DFT results

r2SCAN run on SrRh4Si4 [P42/nmc] finished: Rh 4d electron count per atom (filled states) = 8.5, mean energy of the filled rhodium 4d states measured from the Fermi level = -3.37 eV, Si 3p electron count per atom (filled states) = 2.8, mean energy of the filled silicon 3p states measured from the Fermi level = -4.34 eV
r2SCAN run on Sc2Mg3Ag4 [P-3m1] finished: Sc 3d electron count per atom (filled states) = 2.0, mean energy of the filled scandium 3d states measured from the Fermi level = -1.62 eV, Ag 4d electron count per atom (filled states) = 9.8, mean energy of the filled silver 4d states measured from the Fermi level = -5.30 eV
r2SCAN run on YNiZn4 [Pmma] finished: Y 4d electron count per atom (filled states) = 2.7, mean energy of the filled yttrium 4d states measured from the Fermi level = -2.06 eV, Ni 3d electron count per atom (filled states) = 9.0, mean energy of the filled nickel 3d states measured from the Fermi level = -1.94 eV, Zn 3d electron count per atom (filled states) = 10, mean energy of the filled zinc 3d states measured from the Fermi level = -7.33 eV
r2SCAN+rVV10 run on Li2C2N8·2H2O [P-1] finished: H 1s electron count per atom (filled states) = 0.4, band center ε_1s − E_VBM of occupied H states = -6.54 eV
r2SCAN run on Ta4ZnSi [I422] finished: Ta 5d electron count per atom (filled states) = 4.1, mean energy of the filled tantalum 5d states measured from the Fermi level = -2.26 eV, Zn 3d electron count per atom (filled states) = 9.9, mean energy of the filled zinc 3d states measured from the Fermi level = -7.83 eV, Si 3p electron count per atom (filled states) = 3.1, mean energy of the filled silicon 3p states measured from the Fermi level = -4.16 eV
r2SCAN run on K3(B12H12)Br [R-3m] finished: K 3p electron count per atom (filled states) = 6.0, band center ε_3p − E_VBM of occupied K states = -12.10 eV, B 2p electron count per atom (filled states) = 2.5, H 1s electron count per atom (filled states) = 1.0, band center ε_1s − E_VBM of occupied H states = -3.01 eV, Br 4p electron count per atom (filled states) = 5.8
r2SCAN run on Sc2NiGe [P21/m] finished: Ge 4p electron count per atom (filled states) = 3.5, mean energy of the filled germanium 4p states measured from the Fermi level = -2.72 eV
r2SCAN+rVV10 run on C6H8ClNO2 [P21/c] finished: C 2p electron count per atom (filled states) = 2.7, band center ε_2p − E_VBM of occupied C states = -4.92 eV, H 1s electron count per atom (filled states) = 0.6, band center ε_1s − E_VBM of occupied H states = -5.82 eV, O 2p electron count per atom (filled states) = 4.8, band center ε_2p − E_VBM of occupied O states = -3.18 eV
r2SCAN run on CaSc4Zn5 [P4/mmm] finished: Sc 3d electron count per atom (filled states) = 2.2, mean energy of the filled scandium 3d states measured from the Fermi level = -1.55 eV, Zn 3d electron count per atom (filled states) = 9.9, mean energy of the filled zinc 3d states measured from the Fermi level = -7.23 eV
r2SCAN run on Na2HTeSO5F3 [P21/c] finished: H 1s electron count per atom (filled states) = 0.3, band center ε_1s − E_VBM of occupied H states = -6.93 eV, Te 5s electron count per atom (filled states) = 1.6, band center ε_5s − E_VBM of occupied Te states = -8.48 eV, Te 5p electron count per atom (filled states) = 1.7, band center ε_5p − E_VBM of occupied Te states = -5.16 eV
r2SCAN run on Rb3PO3S [R3c] finished: S 3p electron count per atom (filled states) = 5.0, band center ε_3p − E_VBM of occupied S states = -0.73 eV
r2SCAN+rVV10 run on SrAg2PbBr6 [R-3] finished: Ag 4d electron count per atom (filled states) = 9.9, band center ε_4d − E_VBM of occupied Ag states = -2.09 eV, Pb 6s electron count per atom (filled states) = 2.0, band center ε_6s − E_VBM of occupied Pb states = -6.80 eV, Pb 6p electron count per atom (filled states) = 1.4, Br 4p electron count per atom (filled states) = 5.6